DFT results

- HfPdBi in I4mm: PET-MAD-S 1.6 (machine-learned potential) volume per atom 22.0 A^3/atom
- HgS4Zn3 in #8: PET-OMat-S (machine-learned potential) volume per atom 21.8 A^3/atom
- Cs2HfTiBr6 in P-3m1: PBEsol volume per atom 30.7 A^3/atom
- AsIn4PSb2 in #111: PET-OMat-S+D3(BJ) (machine-learned potential) volume per atom 30.9 A^3/atom